Computed values

Within r2SCAN, Li2CdSiS2Se2 (space group C2) is found to have a bulk modulus of 42 GPa. Within PET-OMat-S (machine-learned potential), RhCo2Fe (space group I4/mmm, #139) is found to have a formation energy of 0.04 eV/atom. Within PBEsol, LaYSn2Sb2O12 (space group P31m) (+2.25% biaxial strain in the (0001) plane) is found to have a mean electron effective mass of 0.47 m_e. ZrBi (space group P213) was studied in PET-OMAD-S (machine-learned potential), where its longitudinal speed of sound in a polycrystal equals 3.757 km/s, its transverse speed of sound in a polycrystal equals 2.000 km/s and its elastic Debye temperature equals 231.4 K. Within MACE-MPA-0 (machine-learned potential), ZnFeMnV (space group F-43m, #216) is found to have a shear modulus (Hill average) of 59.65 GPa, a Young's modulus (Hill average) of 157.2 GPa, an elastic constant C11 of 183.7 GPa, an elastic constant C12 of 123.9 GPa, an elastic constant C44 of 94.42 GPa and a Poisson's ratio (Hill average) of 0.318. Al2CuAgS4 (space group I-42m, #121) (at 20 GPa) was studied in r2SCAN, where its calculated smallest direct gap equals 2.678 eV. MnCo2Ga3 (space group P4/mmm) (at 12 GPa) was studied in WC, where its density of states within about 0.2 eV of the Fermi level equals 0.444 states/eV per atom, its spin polarisation near the Fermi level equals -3.50 %, its largest spin moment on one atom equals 2.050 μB, its magnetocrystalline anisotropy (positive for an easy axis) equals 0.080 meV/atom, its magnetocrystalline anisotropy per volume (positive for an easy axis) equals 1.124 MJ/m³ and its orbital moment of the most magnetic element equals 0.042 μB. Np2Se5 (space group P42/nmc, #137) was studied in HSE06, where its density of states within about 0.4 eV of the Fermi level equals 0.356 states/eV per atom and its spin polarisation near the Fermi level equals 67.49 %. Within HSE12, TiNi4Al5 (space group P4/mmm) is found to have a density of states within about 0.2 eV of the Fermi level of 0.246 states/eV per atom. Ti2Au4Cd3 (space group P-3m1) was studied in SOGGA, where its formation energy equals -0.23 eV/atom. Within TASK, Sn3HfS7Se (space group R3m, #160) (-2.4% biaxial strain in the (0001) plane) is found to have a mean electron effective mass of 0.41 m_e. Ta4NiCu3Al4 (space group Amm2) (at 10 GPa) was studied in PBEsol, where its density of states within about 0.4 eV of the Fermi level equals 0.741 states/eV per atom.